At the r²SCAN with HSE06 band edges level, an O vacancy defect in Au$_2$O$_4$Sr (I4$_1$/a) (reservoirs: phases into which the host would decompose) shows a defect formation enthalpy with the Fermi energy at midgap of 1.34 eV.

At the r2SCAN level, the S–Lu complex (S$_{\mathrm{O}}$–Lu$_{\mathrm{Hf}}$) in monoclinic hafnia (remark: the host may rearrange around Lu_Hf–S_O(+5); Lu_Hf–S_O(+5) may not be converged; a level of Lu_Hf–S_O may be missing) shows a metastable (+5/+4) CTL above the VBM of 1.07 eV.

At the r2SCAN level, a neutral Y vacancy defect in BiF$_2$O$_2$Y (P-4m2) (Y-rich growth conditions) shows an energy of formation of 10.64 eV.

At the HSE06 level, the H–Li complex (H$_{\mathrm{i}}$–Li$_{\mathrm{Zn}}$) in sphalerite zinc selenide shows a M$_{tot}$ (q = 0) of 0 μ_B and a M$_{tot}$ (q = -2) of 0 μ_B.

At the r2SCAN level, the (110) surface of Ba$_{14}$LiN$_6$Na$_{14}$ (Fm-3m) (terminated by 2 Ba over half a layer of Na and 2 Ba) shows a surface relaxation Δz of the outer Ba atoms (relative to the slab center, outward positive) of -0.22 Å.

At the r2SCAN level, the (111) surface of Cr$_4$GaNiSe$_8$ (F-43m) (terminated by Cr over Ni) shows an E$_{vac}$ − E$_F$ of 3.92 eV.

According to r2SCAN, the (11-20) surface of SnMo6Se8 (R-3) (ending in half a plane of Se over half a plane of Se and Mo) has a half the trace of the surface stress tensor (tensile positive) of 0.4 N/m.

According to r2SCAN, the (110) surface of EuTl3 (Pm-3m) (ending in EuTl over 2 Tl) has an E$_{vac}$ − E$_F$ of 2.87 eV.